DFT-HSE06 run on Ag4BaSb2 (space group P42/mnm) (remark: doubtful: it includes the strain energy of another functional's geometry) finished: formation energy = -0.40 eV/atom